Computed values

We ran DFT-r2SCAN on MnSiAsSe in I4/m and found that its energy of formation is -0.3 eV/atom.

When zavaritskite (BiOF) is calculated with r2SCAN+D4, the energy of formation is -2.0 eV/atom.

When ScSbO3 in Pnma is calculated with HSE06+D3, the energy of formation is -2.4 eV/atom.

We ran DFT-r2SCAN on Ba3O5 in I4mm and found that its energy of formation is -2.2 eV/atom.

When Ir9Rh14Tb8Ba4 in P2/m is calculated with DFT-r2SCAN, the energy of formation is -0.6 eV/atom.

When FrRb11O11C12N12S in P1 is calculated with r2SCANh, the energy of formation is -1.0 eV/atom.

We ran DFT-r2SCAN on Y7Li3Ge2S8 in P-1 and found that its energy of formation is -2.0 eV/atom.

We ran DFT-r2SCAN on Zr9Be8PbSi8Bi in P3m1 and found that its energy of formation is -0.7 eV/atom.

We ran DFT-r2SCAN on GaCo35Y12B24 in Cmmm and found that its energy of formation is -0.4 eV/atom.

When Ga2MgO4 in P4_122 is calculated with DFT-r2SCAN, the energy of formation is -2.4 eV/atom.

We ran DFT-r2SCAN on ReW2Ba2CsO12 in P2/c and found that its energy of formation is -2.6 eV/atom.

When GeAs in C2/m is calculated with r2SCANh, the energy of formation is -0.1 eV/atom.

When Y14LiNaSi16 in Pmm2 is calculated with DFT-r2SCAN, the energy of formation is -0.8 eV/atom.

When rock-salt MgS in Fm-3m is calculated with DFT-HSE06, the energy of formation is -1.6 eV/atom. When it is measured, the formation enthalpy is -334 kJ/mol (293 K).

We ran DFT-r2SCAN on W17Ta5Ge2 in P4mm and found that its energy of formation is 0.0 eV/atom.

When HgHfSc3B7 in P-3m1 is calculated with DFT-r2SCAN, the energy of formation is -0.9 eV/atom.

When Al5Cd6Cu6GeS18 in Pm is calculated with HSEsol, the energy of formation is -0.8 eV/atom.

We ran DFT-HSE06 on ScGa3N4 in Cmcm and found that its energy of formation is -0.8 eV/atom.

When K3CsSeS in R-3m is calculated with DFT-HSE06, the energy of formation is -1.2 eV/atom.

We ran r2SCAN+rVV10 on PdK6As2 in R-3m and found that its energy of formation is -0.4 eV/atom.

When Sc2CuSr2BaNaO5Te2 in Cmme is calculated with DFT-r2SCAN, the energy of formation is -2.6 eV/atom.

We ran DFT-r2SCAN on Tm2Te2Se in R-3m and found that its energy of formation is -1.7 eV/atom.

We ran DFT-r2SCAN on Sc3SiB4 in Pmmm and found that its energy of formation is -0.8 eV/atom.

When La2LuGa4AlO12 in I41/acd is calculated with DFT-r2SCAN, the energy of formation is -2.9 eV/atom.

We ran DFT-r2SCAN on Ag3SiO4 in C2/c and found that its energy of formation is -1.2 eV/atom.

When Ga11Os25Hf19 in I4 is calculated with DFT-r2SCAN, the energy of formation is -0.6 eV/atom.

When Pt2Sb3Te in Pm is calculated with r2SCAN+rVV10, the energy of formation is -0.5 eV/atom.

When Sc2CaO in P4/nmm is calculated with DFT-r2SCAN, the energy of formation is -1.5 eV/atom.

When SnSc2MgN4 in I4/mmm is calculated with DFT-r2SCAN, the energy of formation is -1.3 eV/atom.

We ran DFT-r2SCAN on Mg13TeS12 in C2/m and found that its energy of formation is -1.6 eV/atom.

When LaLiO2 in P2_1/c is calculated with DFT-r2SCAN, the energy of formation is -3.0 eV/atom.

We ran DFT-r2SCAN on AlVNb13B30 in P-6m2 and found that its energy of formation is -0.7 eV/atom.